C$_9$H$_5$N in P$\bar{1}$, triclinic; r2SCAN+rVV10 shifted to the HSE06 gap; computed onset above band gap 0.15 eV; onset of direct absorption at 10 per μm 3.99 eV; direct absorption at 589 nm 0.00 per μm; efficiency of an ideal solar cell 0.5 μm thick by direct absorption 0.1 %
WMnAl$_2$ in P4mm, tetragonal; r²SCAN; unscreened plasma energy of free electrons 3.01 eV; least unscreened plasma energy over polarisations 1.73 eV; lowest plasmon 20.43 eV; interband onset 0.89 eV; sunlight absorbed by an opaque piece 48 %; daylight through a 10 nm film 15 %